{"compound": "Rh(111) with no preadsorbed species", "system": "band of the antisymmetric Ru-C stretch of CH bonded to two C and Ru (mixed with the skeletal bend at CH bonded to two C and Ru; 2 modes per cell) at the reacting site after the step RuCp2 → Ru(C5H5)* + C5H5*, 1.0 nm² cell", "method": "r2SCAN+rVV10", "remark": "the product may have lower forms", "average length of the stretching bonds [Å]": 2.236, "longitudinal Cartesian force constant between the bonded atoms [eV/Å²]": 4.2, "fraction of the band's vibrational character from the assigned motion [%]": 67}
{"compound": "low-cristobalite SiO2(101) (single-silanol coverage: 4.9 nm⁻²)", "system": "band of the Si-O stretch of O bonded to Ru and Si (one mode per cell) at the reacting site before the step O-Ru(C5H5)* + H2O + H2O → O-Ru(OH)* + CpH + H2O (earlier: RuCp2 binds at O-H and loses Cp as CpH), 1.6 nm² cell", "method": "rev-vdW-DF2", "average length of the stretching bonds [Å]": 1.605}